Computed values

Q: What does DFT (PBEsol) give for the band of the Hf-O stretch of OH bonded to Hf (mixed with the motion of the slab's own bonds; Hf-O stretch of O bonded to Hf and Si; 2 modes per cell) at the reacting site after the step O-HfI3* + H2O → O-HfI2(OH)* + HI (earlier: HfI4 binds at O-H and loses I as HI) on α-cristobalite SiO2(101) surface with 4.9 single silanol groups per nm² (cell covering 1.6 square nanometres) (remark: not checked against measurements; the product may have lower forms; less sure, as it couples to atoms that were held)?
A: The IR intensity per cell from the dynamic dipole normal to the surface is 5.0 km/mol.